Simulation summary

Within DFT-LDA, BaSnO2 (space group Cmc21, #36) is found to have an enthalpy of formation of -2.21 eV/atom.
As measured, CaF2 (fluorite, Fm-3m) has a formation enthalpy of -1219.6 kJ/mol (298.15 K). CaF2 (space group P4/mmm) was studied in r2SCAN meta-GGA (remark: doubtful: it includes the strain energy of another functional's geometry), where its enthalpy of formation equals -4.01 eV/atom.
Within GGA-PBE, HfWN2 (space group Ama2, #40) is found to have an enthalpy of formation of -0.95 eV/atom.
Within PET-OMat-S (machine-learned potential), Al3PAs2 (space group Imm2, #44) is found to have an enthalpy of formation of -0.53 eV/atom.
KLaZr2O6 (space group Pmm2, #25) was studied in GGA-PBE (remark: doubtful: it includes the strain energy of another functional's geometry), where its enthalpy of formation equals -3.19 eV/atom.
Within PET-OMAD-S (machine-learned potential), ZrVWC2 (space group R3m, #160) is found to have an enthalpy of formation of -0.44 eV/atom.
Within r2SCAN meta-GGA, a 2D form of InOCl (remark: doubtful: it includes the strain energy of another functional's geometry) is found to have an enthalpy of formation of -1.65 eV/atom.
YLuSi2O7 (space group C2/c, #15) was studied in vdW-DF-cx (remark: doubtful: it includes the strain energy of another functional's geometry), where its enthalpy of formation equals -3.30 eV/atom.
Ca3CoCrO6 (space group R-3c, #167) was studied in PBE+U, where its enthalpy of formation equals -2.62 eV/atom.
ZnPb3 (space group Fm-3m) was studied in revPBE, where its enthalpy of formation equals 0.11 eV/atom.
WTaSe3Te (space group P3m1, #156) was studied in rev-vdW-DF2, where its enthalpy of formation equals -0.49 eV/atom.
Within MACE-MPA-0 (machine-learned potential), Al5Co3 (space group Im-3m, #229) is found to have an enthalpy of formation of -0.35 eV/atom.
Ca2GaGe (space group Amm2, #38) was studied in PET-OMAD-S (machine-learned potential), where its enthalpy of formation equals -0.63 eV/atom.
Within GGA-PBE, HfZrVNb2N5 (space group Imm2, #44) is found to have an enthalpy of formation of -1.29 eV/atom.
Measurements on K2PtBr6 (Fm-3m) find a formation enthalpy of -1021.3 kJ/mol (298 K). Within revPBE, vacancy-ordered double perovskite K2PtBr6 is found to have an enthalpy of formation of -1.00 eV/atom.
Within PET-OMat-S (machine-learned potential), ordered CdS0.6Te0.4 (space group I-4m2, #119) is found to have an enthalpy of formation of -0.55 eV/atom.
MoNbCN (space group R3m, #160) was studied in GGA-PBEsol, where its enthalpy of formation equals -0.55 eV/atom.
Cu3FeSi4 (space group R3) was studied in GGA-PBE, where its enthalpy of formation equals 0.05 eV/atom.
SrPbZr2O6 (space group I-42m) was studied in GGA-PBE, where its enthalpy of formation equals -2.88 eV/atom.
ordered Zr0.5Hf0.5N (space group P4/mmm, #123) was studied in GGA-PBEsol, where its enthalpy of formation equals -1.91 eV/atom.
Within PET-MAD-S 1.6 (machine-learned potential), ZnSiPAs (space group R3m, #160) is found to have an enthalpy of formation of -0.18 eV/atom.
Within GGA-PBEsol, Al2Ga2SbBi3 (space group Pm, #6) is found to have an enthalpy of formation of 0.07 eV/atom.
Hf3Si3P8 (space group Imm2, #44) was studied in PW91 (remark: doubtful: it includes the strain energy of another functional's geometry), where its enthalpy of formation equals -0.33 eV/atom.
SiSeI2 (space group C2/m, #12) was studied in DFT-LDA (remark: doubtful: it includes the strain energy of another functional's geometry), where its enthalpy of formation equals -0.20 eV/atom.
AgTe (space group P63mc, #186) was studied in GGA-PBE, where its enthalpy of formation equals 0.07 eV/atom.
PtSn4-type IrSn4 was studied in r2SCAN meta-GGA (remark: doubtful: it includes the strain energy of another functional's geometry), where its enthalpy of formation equals -0.17 eV/atom.
Nb2VRu3Si3 (space group Amm2, #38) was studied in GGA-PBEsol, where its enthalpy of formation equals -0.63 eV/atom.
Within r2SCAN meta-GGA, Fe2Co3PtNi6 (space group Pm, #6) (remark: doubtful: it includes the strain energy of another functional's geometry) is found to have an enthalpy of formation of -0.07 eV/atom.
ordered HfS0.5Se1.5 (space group P-3m1, #164) (ordered, space group P-3m1, 12% unlike pairs) was studied in PBE+D3(BJ), where its enthalpy of formation equals -1.43 eV/atom.
Hf4CN2 (space group I4/mmm) was studied in vdW-DF-cx (remark: doubtful: it includes the strain energy of another functional's geometry), where its enthalpy of formation equals -1.56 eV/atom.
Within GGA-PBE, alpha-LiGaO2 (space group R-3m, #166) is found to have an enthalpy of formation of -1.94 eV/atom.
In2AlB3N6 (space group P3m1, #156) was studied in DFT-LDA, where its enthalpy of formation equals -0.21 eV/atom.